{"formula": "rhombohedral Tl6WO12", "sg": "R-3, rhombohedral", "xc": "r²SCAN", "volume [A^3/atom]": 13.6}
{"formula": "Ra3CaO4", "sg": "Cmmm", "xc": "optPBE-vdW", "volume [A^3/atom]": 21.5}
{"formula": "tetragonal TiCuAl2", "sg": "P4/mmm, tetragonal", "xc": "OFR2", "volume [A^3/atom]": 14.3}
{"formula": "orthorhombic ordered Sn0.125Ge0.25Si0.625", "sg": "Pmm2, orthorhombic", "xc": "PBEsol", "volume [A^3/atom]": 22.2}